Computed values

[DFT-r2SCAN] Ga4InZn [C2/m]: average volume per atom = 19.4 Å^3/atom
[DFT-r2SCAN] BaIn8Mg4 [I4/mmm]: average volume per atom = 25.7 Å^3/atom
[r²SCAN+U] AgCaFeLaO6 [P1]: average volume per atom = 12.5 Å^3/atom
[r²SCAN+rVV10] NaGeAsSe3 [P21/m]: average volume per atom = 24.1 Å^3/atom